DFT results

hybrid DFT (HSE06) gives aluminum-site silicon next to an oxygen vacancy defect in theta-alumina (charge 0, spin 1/2, on the Al site with 4 O at a mean 1.77 Å and the O site with 3 Al at a mean 1.79 Å, about C1 symmetry, nucleus: Al with 3 O at 1.81 to 1.87 Å and 1 Si at 2.45 Å, 2.99 Å from the atom with the most spin) a ²⁷Al nuclear quadrupole coupling constant (NQCC) of -7.34 MHz, a quadrupole asymmetry parameter of 0.55, an atomic spin population (Voronoi partitioning) of 0.228 electrons, a s-projected spin magnetization within the atom's PAW sphere of 0.006 electrons, a p-projected spin magnetization within the atom's PAW sphere of 0.045 electrons and a N$_d$↑ − N$_d$↓ in the atom's PAW sphere of 0.023 electrons.

PBEsol on HSE06 geometries predicts that aluminum-site gallium next to aluminum-site titanium in 2H-aluminum nitride (charge 0, spin 1/2, about C1 symmetry, nucleus: Al with 4 N at 1.88 to 1.90 Å, 3.03 Å from the atom with the most spin) has a ²⁷Al nuclear quadrupole coupling constant (NQCC) of -1.50 MHz and an atomic spin population (Voronoi partitioning) of 0.007 electrons.